DFT results

compound	system	functional	remark	segregation energy at the most stable site, relative to a substitutional site in bulk HfO2 (negative = favorable segregation) [eV]
La substituting for Hf at the (110) twin boundary in monoclinic HfO2	charge -1, one solute atom per 1.15 nm²	PBEsol	not checked against measurements; no finite-size charge correction	-0.92